Calculated properties

dissociation step [La(C2O4)(H2O)6]⁺ = [La(C2O4)(OH)(H2O)5] + H⁺ (aqueous), ligand, in any protonation state: oxalate by r²SCAN-D4/SMD//B3LYP-D4 with 12 explicit outer waters (remark: the same calculation in ωB97M-V/SMD missed its lab check; the method's mean absolute error on like measurements is 2.6 log units) → ionisation constant pKa at 25 °C 6.8
dissociation step [Cd(C2H7O7P2)(H2O)4]⁺ = [Cd(C2H6O7P2)(H2O)4] + H⁺ (aqueous), ligand, in any protonation state: 1-hydroxyethane-1,1-diphosphonate by PBE0-D3(BJ)/SMD//B3LYP-D4 with 12 explicit outer waters (remark: the same calculation in ωB97M-V/SMD missed its lab check; the method's mean absolute error on like measurements is 2.2 log units) → ionisation constant pKa at 25 °C -3.1